Formula & Space group & Method & Compression modulus [GPa] \\
\hline
La2ScZr4S10 & No. 12 & r2SCAN & 92 \\
tetragonal holmium digermanate & - & r2SCAN & 154 \\
MoCoB & Pnma & r2SCAN & 329 \\
HgPt4Te3 & No. 164 & r2SCAN & 48 \\
AgInGeS4 & I-4 & r2SCAN & 35 \\
AgZn2AlSe4 & I-42m & r2SCAN & 63 \\
Ca2Mo3O8 & No. 2 & r2SCAN+U & 125 \\
CsRh4Pd6Zn4As4 & No. 123 & r2SCAN+rVV10 & 97 \\